Computed values

Within DFT (r2SCAN), NbW (P4/nmm) is found to have a Drude plasma energy ħΩ_p of 7.58 eV, a root-mean-square Fermi velocity of 8.14 ×10⁵ m/s, a product of electrical resistivity ρ and carrier mean free path λ of 7.30 ×10⁻¹⁶ Ω m², a min. plasma freq. of 7.42 eV, a ħω_p (max) of 7.67 eV and a best-axis ρλ of 7.06 ×10⁻¹⁶ Ω m².
Within r2SCAN + SOC, Ti5CaO11 (Pnma) is found to have a magnitude of the valence-band spin splitting of 0.00 meV, a linear spin-splitting coefficient for holes of 0.00 eV Å, a spin splitting of the conduction band of 0.00 meV and a linear spin-splitting coefficient of the conduction band of 0.00 eV Å.
Within DFT (r2SCAN), pirquitasite (AZTS) (I-4) is found to have a stiffness matrix element C16 of -0.5 GPa.
In5Sc4La (P4/mmm) was studied in DFT (r2SCAN), where its heat of formation equals -0.5 eV/atom.
Within DFT (r2SCAN), InAu3Pd (Cmcm) is found to have a shear modulus of elasticity of 29.8 GPa, a Young's modulus of 83.5 GPa, a Poisson coefficient of 0.40, a D_calc of 15.4 g/cc, a B of 141 GPa and an A^U of 1.7.
Within DFT (r2SCAN), Cu2TbSi2 (I4/mmm) is found to have a ρλ along the worst axis of 16.8 ×10⁻¹⁶ Ω m².
Within r2SCAN+U+rVV10, Fe2Na3Br8 (C2/m) is found to have a magnetization M of 0.7 μ_B/atom.
RhKHCl6 (P1) was studied in r2SCAN+rVV10 shifted to the HSE06 gap, where its theoretical absorption onset energy minus bandgap equals 0.12 eV, its optical absorption edge at 10 μm⁻¹ (direct transitions only) equals 1.47 eV, its direct optical absorption coefficient α at λ = 589 nm equals 21 per μm and its ideal solar cell efficiency for a 0.5 μm thick absorber with direct absorption only equals 29.6 %.